Formula; Space group; Case; Functional; Shortest P-Ni distance [Å]; Shortest P-Si distance [Å]; Distance of P from the nearest ideal Ni site [Å]; Length of P's hop [Å]
dinickel silicide (Ni2Si); Pnma; interstitial P diffusion, at rest P takes a site of Si and pushes that atom out, at the highest saddle for diffusion in three dimensions, P next to 5 Ni and 2 Si; r²SCAN; 2.00; 2.10; 1.39; 1.62